Relaxed structures from a DFT study of interstitial H at the 30° Shockley partial in C (Fd-3m)

They can include metastable forms and reference structures, such as a clean host or a free molecule. Learned potentials proposed many of the starting structures, and made any amorphous part.

The defect in the perfect supercell (C576H, charge +1), relaxed in r2SCAN:
577
Lattice="13.0796 -12.3316 0 13.0796 12.3316 0 0 0 10.0687" pbc="T T T"
C 13.08 -10.789 0
C 14.534 -10.276 0
C 10.173 -8.734 -0.001
C 14.533 -8.734 -0.001
C 11.627 -8.22 -0.001
C 15.986 -8.22 -0.001
C 7.267 -6.679 0
C 11.626 -6.679 -0.001
C 8.72 -6.165 0
C 8.72 -4.624 0
C 5.814 -4.11 0.001
C 10.173 -4.11 -0.001
C 5.814 -2.569 0.001
C 10.173 -2.569 0
C 23.252 -2.567 0.005
C 2.908 -2.054 0.001
C 7.267 -2.055 0.001
C 11.626 -2.055 0
C 2.908 -0.513 0.001
C 7.267 -0.514 0.001
C 11.627 -0.514 0
C 24.706 -0.513 0.001
C 0.001 0.001 0
C 4.361 0.001 0.001
C 8.72 -0.001 0.001
C 13.08 0 0
C 4.361 1.542 0
C 8.721 1.54 0.002
C 13.081 1.541 0.001
C 5.814 2.055 0.001
C 10.175 2.052 0.003
C 14.534 2.056 0.001
C 23.253 2.056 -0.001
C 5.814 3.598 0.001
C 10.178 3.592 0.006
C 14.535 3.597 0.002
C 18.893 3.598 -0.001
C 7.269 4.109 0.002
C 11.631 4.107 0.005
C 15.988 4.111 0.001
C 20.347 4.112 -0.001
C 11.634 5.648 0.007
C 7.271 5.654 0.011
C 15.988 5.652 0.001
C 13.085 6.165 0.004
C 17.441 6.167 0.001
C 13.084 7.706 0.004
C 17.441 7.708 0.001
C 10.203 8.22 0.019
C 14.536 8.222 0.002
C 14.535 9.763 0.001
C 11.629 10.277 0.001
C 8.754 6.117 0.053
C 8.85 7.63 0.216
C 12.354 -10.276 1.258
C 12.353 -8.734 1.258
C 16.713 -8.734 1.258
C 9.447 -8.22 1.258
C 13.806 -8.22 1.258
C 9.447 -6.679 1.258
C 13.806 -6.679 1.257
C 18.166 -6.68 1.258
C 6.541 -6.165 1.259
C 10.9 -6.165 1.258
C 15.259 -6.165 1.256
C 6.541 -4.624 1.259
C 10.899 -4.624 1.258
C 15.258 -4.624 1.255
C 19.626 -4.63 1.253
C 7.993 -4.11 1.259
C 12.352 -4.11 1.257
C 16.712 -4.109 1.254
C 21.086 -4.114 1.306
C 3.635 -2.568 1.26
C 7.993 -2.569 1.259
C 12.352 -2.569 1.258
C 16.711 -2.568 1.254
C 21.081 -2.568 1.259
C 5.088 -2.055 1.259
C 9.446 -2.055 1.259
C 13.805 -2.055 1.257
C 18.164 -2.052 1.254
C 22.53 -2.053 1.261
C 0.728 -0.513 1.259
C 5.087 -0.513 1.259
C 9.447 -0.514 1.26
C 13.806 -0.513 1.258
C 18.165 -0.512 1.255
C 22.528 -0.511 1.258
C 2.181 0.001 1.259
C 6.54 0 1.259
C 10.9 -0.001 1.26
C 15.259 0.001 1.257
C 19.619 0.001 1.256
C 23.981 0.001 1.259
C 2.181 1.542 1.258
C 6.54 1.541 1.26
C 10.902 1.539 1.262
C 15.26 1.542 1.258
C 19.62 1.543 1.256
C 23.98 1.543 1.258
C 3.634 2.056 1.259
C 7.994 2.053 1.261
C 12.355 2.053 1.261
C 16.713 2.057 1.258
C 21.073 2.057 1.257
C 7.996 3.593 1.264
C 12.357 3.594 1.263
C 16.714 3.598 1.259
C 21.073 3.598 1.258
C 5.087 4.111 1.259
C 9.456 4.091 1.275
C 13.809 4.11 1.261
C 18.167 4.112 1.258
C 9.47 5.618 1.298
C 13.811 5.651 1.263
C 18.167 5.653 1.259
C 6.542 6.164 1.262
C 10.916 6.155 1.275
C 15.263 6.166 1.261
C 10.926 7.7 1.285
C 15.263 7.707 1.261
C 12.367 8.221 1.268
C 16.715 8.222 1.26
C 12.357 9.763 1.262
C 13.809 10.277 1.26
C 13.08 -10.789 2.517
C 14.534 -10.276 2.517
C 10.173 -8.734 2.516
C 14.533 -8.734 2.516
C 11.627 -8.22 2.516
C 15.986 -8.221 2.516
C 7.267 -6.679 2.517
C 11.626 -6.679 2.516
C 15.985 -6.679 2.515
C 8.72 -6.165 2.517
C 13.079 -6.165 2.515
C 17.439 -6.165 2.515
C 8.72 -4.624 2.517
C 13.078 -4.624 2.515
C 17.439 -4.624 2.511
C 5.814 -4.11 2.518
C 10.173 -4.11 2.517
C 14.531 -4.11 2.514
C 18.893 -4.109 2.51
C 5.814 -2.569 2.518
C 10.173 -2.569 2.517
C 14.531 -2.568 2.514
C 18.892 -2.567 2.511
C 23.258 -2.568 2.522
C 2.909 -2.054 2.518
C 7.267 -2.055 2.518
C 11.626 -2.055 2.517
C 15.984 -2.054 2.513
C 20.346 -2.054 2.514
C 2.908 -0.513 2.518
C 7.267 -0.514 2.518
C 11.627 -0.515 2.518
C 15.985 -0.512 2.514
C 20.347 -0.511 2.513
C 24.708 -0.512 2.518
C 0.002 0.001 2.518
C 4.361 0 2.518
C 8.72 -0.001 2.519
C 13.08 0 2.517
C 17.438 0.002 2.514
C 21.8 0.002 2.516
C 4.36 1.542 2.518
C 8.721 1.539 2.52
C 13.081 1.541 2.519
C 17.439 1.543 2.515
C 21.8 1.543 2.516
C 10.176 2.049 2.523
C 5.814 2.055 2.518
C 14.534 2.055 2.518
C 18.893 2.057 2.515
C 23.253 2.057 2.516
C 5.814 3.596 2.518
C 10.18 3.585 2.529
C 14.535 3.596 2.519
C 18.893 3.598 2.516
C 7.268 4.107 2.521
C 11.632 4.105 2.525
C 15.988 4.111 2.518
C 20.347 4.112 2.516
C 7.269 5.648 2.523
C 11.638 5.646 2.53
C 15.989 5.652 2.519
C 8.726 6.154 2.539
C 13.088 6.164 2.524
C 17.441 6.167 2.518
C 13.089 7.706 2.525
C 17.441 7.708 2.518
C 10.185 8.221 2.534
C 14.539 8.222 2.521
C 14.536 9.763 2.519
C 11.63 10.278 2.52
C 8.732 7.701 2.555
C 12.354 -10.275 3.775
C 12.353 -8.734 3.775
C 16.712 -8.735 3.775
C 9.447 -8.22 3.775
C 13.806 -8.22 3.775
C 9.447 -6.679 3.775
C 13.805 -6.679 3.774
C 18.165 -6.68 3.774
C 6.541 -6.165 3.776
C 10.899 -6.165 3.775
C 15.258 -6.165 3.773
C 6.541 -4.624 3.776
C 10.899 -4.624 3.775
C 15.257 -4.624 3.771
C 19.618 -4.625 3.769
C 7.994 -4.11 3.776
C 12.351 -4.11 3.774
C 16.709 -4.109 3.769
C 21.073 -4.109 3.783
C 3.635 -2.568 3.777
C 7.993 -2.569 3.776
C 12.352 -2.569 3.775
C 16.71 -2.567 3.77
C 21.074 -2.566 3.772
C 5.088 -2.055 3.777
C 9.446 -2.055 3.776
C 13.804 -2.055 3.773
C 18.163 -2.052 3.769
C 22.528 -2.052 3.776
C 0.728 -0.513 3.777
C 5.087 -0.514 3.776
C 9.447 -0.515 3.777
C 13.806 -0.513 3.775
C 18.165 -0.511 3.771
C 22.527 -0.511 3.775
C 2.181 0.001 3.776
C 6.54 0 3.777
C 10.9 -0.002 3.778
C 15.258 0.001 3.774
C 19.618 0.004 3.771
C 23.981 0.002 3.776
C 2.18 1.542 3.776
C 6.54 1.541 3.777
C 10.902 1.538 3.78
C 15.26 1.542 3.775
C 19.619 1.545 3.772
C 23.98 1.543 3.775
C 3.634 2.055 3.776
C 7.994 2.053 3.779
C 12.355 2.053 3.779
C 16.713 2.057 3.774
C 21.073 2.057 3.774
C 7.995 3.594 3.78
C 12.357 3.594 3.781
C 16.714 3.598 3.776
C 21.073 3.598 3.775
C 5.086 4.11 3.776
C 9.45 4.104 3.785
C 13.81 4.11 3.779
C 18.167 4.112 3.775
C 9.452 5.645 3.79
C 13.812 5.651 3.781
C 18.168 5.653 3.776
C 6.539 6.165 3.776
C 10.906 6.163 3.785
C 15.263 6.166 3.779
C 10.909 7.706 3.787
C 15.264 7.708 3.779
C 12.36 8.222 3.782
C 16.715 8.222 3.778
C 12.357 9.764 3.779
C 13.809 10.278 3.778
C 13.08 -10.789 5.034
C 14.533 -10.276 5.034
C 10.173 -8.733 5.033
C 14.532 -8.735 5.033
C 11.626 -8.22 5.033
C 15.986 -8.221 5.033
C 7.267 -6.678 5.034
C 11.626 -6.679 5.033
C 15.984 -6.68 5.031
C 8.72 -6.165 5.034
C 13.079 -6.165 5.032
C 17.436 -6.165 5.03
C 8.72 -4.624 5.034
C 13.077 -4.624 5.032
C 17.432 -4.623 5.025
C 5.814 -4.11 5.035
C 10.173 -4.11 5.034
C 14.528 -4.11 5.029
C 18.884 -4.108 5.02
C 5.814 -2.568 5.035
C 10.173 -2.569 5.034
C 14.53 -2.568 5.031
C 18.888 -2.565 5.025
C 23.255 -2.567 5.034
C 2.908 -2.054 5.036
C 7.267 -2.055 5.035
C 11.626 -2.056 5.034
C 15.982 -2.053 5.029
C 20.342 -2.047 5.023
C 2.908 -0.513 5.035
C 7.267 -0.514 5.035
C 11.627 -0.515 5.035
C 15.984 -0.512 5.031
C 20.344 -0.507 5.028
C 24.707 -0.512 5.034
C 0.001 0.001 5.035
C 4.361 0 5.035
C 8.72 -0.001 5.036
C 13.08 0 5.035
C 17.437 0.004 5.029
C 21.799 0.004 5.031
C 4.36 1.542 5.035
C 8.721 1.54 5.037
C 13.081 1.541 5.036
C 17.439 1.544 5.032
C 21.8 1.544 5.032
C 5.813 2.055 5.035
C 10.174 2.053 5.039
C 14.534 2.055 5.035
C 18.892 2.059 5.031
C 23.253 2.057 5.033
C 5.813 3.596 5.035
C 10.176 3.594 5.041
C 14.535 3.597 5.037
C 18.893 3.599 5.033
C 7.266 4.109 5.036
C 11.629 4.109 5.04
C 15.988 4.111 5.035
C 20.347 4.112 5.033
C 7.266 5.651 5.035
C 11.63 5.65 5.041
C 15.989 5.652 5.036
C 8.72 6.164 5.041
C 13.083 6.166 5.04
C 17.441 6.167 5.035
C 8.721 7.707 5.028
C 13.084 7.707 5.04
C 17.441 7.708 5.036
C 10.176 8.223 5.038
C 14.536 8.222 5.038
C 14.535 9.763 5.036
C 11.629 10.278 5.035
C 12.354 -10.275 6.292
C 12.353 -8.734 6.292
C 16.712 -8.735 6.292
C 9.447 -8.22 6.292
C 13.806 -8.221 6.292
C 9.447 -6.679 6.292
C 13.805 -6.679 6.291
C 18.163 -6.68 6.289
C 6.541 -6.165 6.293
C 10.9 -6.165 6.292
C 15.257 -6.165 6.29
C 19.615 -6.165 6.287
C 6.541 -4.624 6.293
C 10.899 -4.624 6.292
C 15.252 -4.624 6.286
C 19.607 -4.622 6.271
C 7.994 -4.11 6.293
C 12.352 -4.11 6.291
C 16.7 -4.108 6.281
C 21.063 -4.101 6.256
C 3.634 -2.568 6.294
C 7.993 -2.569 6.293
C 12.352 -2.569 6.292
C 16.705 -2.566 6.285
C 21.069 -2.558 6.276
C 5.088 -2.055 6.294
C 9.447 -2.055 6.293
C 13.804 -2.055 6.291
C 22.526 -2.05 6.288
C 18.156 -2.047 6.281
C 0.728 -0.513 6.293
C 5.087 -0.513 6.294
C 9.447 -0.514 6.294
C 13.806 -0.513 6.292
C 18.162 -0.507 6.286
C 22.526 -0.51 6.29
C 2.181 0.001 6.293
C 6.54 0 6.294
C 10.9 -0.001 6.295
C 15.258 0.001 6.291
C 19.615 0.008 6.285
C 23.98 0.002 6.292
C 2.18 1.542 6.293
C 6.54 1.542 6.294
C 10.901 1.541 6.296
C 15.26 1.542 6.293
C 19.618 1.547 6.289
C 23.98 1.543 6.292
C 3.634 2.056 6.293
C 7.994 2.055 6.295
C 12.354 2.054 6.295
C 16.713 2.057 6.292
C 21.073 2.058 6.291
C 7.994 3.596 6.295
C 12.355 3.596 6.297
C 16.714 3.598 6.293
C 21.073 3.599 6.292
C 5.086 4.11 6.292
C 9.447 4.11 6.299
C 13.808 4.11 6.296
C 18.167 4.112 6.293
C 9.448 5.653 6.3
C 13.809 5.652 6.297
C 18.168 5.653 6.293
C 10.902 6.166 6.299
C 15.262 6.166 6.295
C 10.902 7.708 6.296
C 15.262 7.708 6.296
C 12.355 8.223 6.297
C 16.715 8.222 6.295
C 12.355 9.764 6.294
C 13.808 10.277 6.294
C 15.983 -6.68 7.549
C 17.435 -6.165 7.546
C 13.078 -4.624 7.55
C 17.418 -4.622 7.535
C 14.53 -4.11 7.548
C 18.852 -4.099 7.512
C 14.53 -2.568 7.549
C 18.877 -2.557 7.535
C 23.254 -2.565 7.549
C 15.982 -2.053 7.547
C 20.331 -2.033 7.525
C 15.984 -0.512 7.549
C 20.341 -0.501 7.542
C 17.437 0.004 7.548
C 21.799 0.004 7.548
C 17.439 1.544 7.55
C 21.8 1.544 7.55
C 18.892 2.058 7.55
C 7.264 5.653 7.548
C 8.713 7.718 7.505
C 13.08 -10.789 7.551
C 14.533 -10.276 7.551
C 10.173 -8.734 7.551
C 14.532 -8.735 7.551
C 11.627 -8.22 7.551
C 15.985 -8.221 7.55
C 7.267 -6.679 7.551
C 11.626 -6.679 7.551
C 8.72 -6.165 7.551
C 13.079 -6.165 7.55
C 8.72 -4.624 7.551
C 5.814 -4.11 7.552
C 10.173 -4.11 7.551
C 5.814 -2.568 7.552
C 10.173 -2.569 7.551
C 2.908 -2.054 7.553
C 7.267 -2.055 7.552
C 11.626 -2.055 7.551
C 2.907 -0.513 7.552
C 7.267 -0.513 7.552
C 11.627 -0.514 7.552
C 24.707 -0.512 7.551
C 0.001 0.001 7.552
C 4.361 0.001 7.552
C 8.72 0 7.553
C 13.08 0 7.551
C 4.36 1.542 7.552
C 8.721 1.541 7.554
C 13.081 1.541 7.553
C 5.814 2.055 7.552
C 10.174 2.054 7.555
C 14.534 2.056 7.552
C 23.253 2.057 7.551
C 5.813 3.597 7.551
C 10.175 3.596 7.556
C 14.535 3.597 7.553
C 18.893 3.599 7.551
C 7.266 4.11 7.552
C 11.629 4.109 7.556
C 15.988 4.111 7.552
C 20.347 4.112 7.551
C 11.63 5.651 7.556
C 15.988 5.653 7.553
C 8.713 6.17 7.557
C 13.082 6.166 7.555
C 17.441 6.167 7.552
C 13.081 7.707 7.555
C 17.441 7.708 7.553
C 10.171 8.229 7.551
C 14.535 8.222 7.554
C 14.534 9.763 7.553
C 11.628 10.279 7.552
C 20.958 -4.014 8.594
C 12.353 -10.276 8.81
C 12.353 -8.734 8.809
C 16.713 -8.734 8.809
C 9.447 -8.22 8.809
C 13.806 -8.221 8.809
C 9.447 -6.679 8.81
C 13.805 -6.679 8.809
C 18.164 -6.678 8.808
C 6.541 -6.165 8.81
C 10.9 -6.165 8.809
C 15.258 -6.165 8.808
C 19.619 -6.161 8.799
C 6.541 -4.624 8.81
C 10.899 -4.624 8.809
C 15.256 -4.624 8.807
C 19.561 -4.608 8.757
C 7.994 -4.11 8.81
C 12.352 -4.11 8.809
C 16.707 -4.108 8.803
C 3.634 -2.568 8.811
C 7.993 -2.569 8.81
C 12.352 -2.569 8.809
C 16.708 -2.566 8.805
C 21.062 -2.541 8.79
C 5.088 -2.054 8.811
C 9.447 -2.055 8.81
C 13.805 -2.055 8.808
C 22.528 -2.055 8.805
C 18.16 -2.05 8.803
C 0.728 -0.513 8.811
C 5.087 -0.513 8.811
C 9.447 -0.514 8.811
C 13.806 -0.513 8.809
C 18.163 -0.51 8.806
C 22.525 -0.512 8.809
C 2.181 0.001 8.811
C 6.541 0 8.811
C 10.9 -0.001 8.811
C 15.259 0.001 8.809
C 19.617 0.003 8.806
C 23.98 0.001 8.809
C 2.18 1.542 8.81
C 6.54 1.542 8.811
C 10.901 1.54 8.812
C 15.26 1.542 8.81
C 19.619 1.544 8.808
C 23.979 1.543 8.809
C 3.634 2.056 8.81
C 7.994 2.055 8.812
C 12.354 2.054 8.812
C 16.713 2.057 8.809
C 21.073 2.057 8.809
C 7.994 3.598 8.812
C 12.356 3.595 8.813
C 16.714 3.598 8.81
C 21.073 3.598 8.809
C 5.087 4.112 8.809
C 9.449 4.109 8.816
C 13.809 4.11 8.812
C 18.167 4.112 8.81
C 9.456 5.653 8.822
C 13.809 5.652 8.813
C 18.167 5.653 8.81
C 10.906 6.164 8.816
C 15.262 6.166 8.812
C 10.899 7.702 8.813
C 15.262 7.708 8.812
C 12.354 8.222 8.813
C 16.715 8.222 8.811
C 12.354 9.763 8.811
C 13.808 10.277 8.811
H 8.092 7.604 9.445
C 15.985 -6.679 10.067
C 13.079 -6.165 10.067
C 17.44 -6.164 10.066
C 13.078 -4.624 10.067
C 17.437 -4.623 10.063
C 14.531 -4.11 10.066
C 18.891 -4.101 10.056
C 14.531 -2.568 10.066
C 18.889 -2.565 10.063
C 15.984 -2.053 10.065
C 20.341 -2.058 10.066
C 15.985 -0.512 10.066
C 20.347 -0.512 10.065
C 17.438 0.002 10.066
C 21.8 0.001 10.067
C 17.439 1.543 10.067
C 21.8 1.543 10.067
C 18.893 2.057 10.067
